Computed values

Task: estimate the r2SCAN+D4 result for Bi substituting for S (site 1 of 4) in GaS in P63mc (1 in 24) (remark: doubtful: the moment doesn't fit the electron count, so bands are partly filled on this k-mesh).
Answer: net spin moment of the cell 0.750 μB and largest spin moment on one atom 0.157 μB

Task: estimate the DFT (PBEsol) result for BiGa2InSb2 in P3m1.
Answer: lattice constant a 4.471 Å, lattice constant c 10.95 Å, density 6.188 g/cm³, mean distance to the nearest neighbour 2.688 Å and shortest distance between two atoms 2.651 Å

Q: What does DFT (PBEsol) give for AlGaN2 in P3m1?
A: The lattice constant a is 3.146 Å and the lattice constant c is 5.095 Å.

Q: What does DFT (PBEsol) give for Pb_Al (site 2 of 2) in Al4InN6Sc in Cm (1 of 12 replaced)?
A: The net spin moment of the cell is 0.926 μB and the largest spin moment on one atom is 0.139 μB.

Q: What does DFT (PBE) give for V_Ga^{×} (4-fold site) in Al2Ga2PtZn in R3m (24-atom supercell)?
A: The density of states within about 0.4 eV of the Fermi level is 0.366 states/eV per atom.

Q: What does DFT (PBE) give for O substituting for S in Pb2TeS in R-3m (1 in 7) (remark: doubtful: it includes the strain energy of another functional's geometry)?
A: The substitution energy is -0.26 eV.

Q: What does MACE-MPA-0 (machine-learned potential) give for the B27-BTi(001) surface (9.1 Å thin film)?
A: The surface energy is 3.04 J/m².

Task: estimate the MACE-MPA-0 (machine-learned potential) result for the C2Hf3N(001) surface in I4/mmm (20.6 Å thin film).
Answer: surface energy 1.98 J/m²

Task: estimate the DFT-LDA result for a free-standing 2D crystal of Ge2SSe in Pmc2_1 (thickness of 3 layers) (remark: doubtful).
Answer: electron affinity 3.93 eV

Q: What does DFT (PBEsol) give for a vanadium-for-Mo substitution in tetragonal MoO6Sr2Zn (1 of 4 replaced) (remark: doubtful)?
A: The net spin moment of the cell is 0.951 μB.

Q: What does SCAN give for C_N (site 4 of 8) in GeHf5N8 in Pm (doped with 12.5% carbon)?
A: The calculated gap between filled and empty levels is 1.360 eV.

Q: What does DFT (PBEsol) give for the GaInPSb(11-20) surface in P3m1 (6.3 Å thin film)?
A: The electron affinity is 4.69 eV.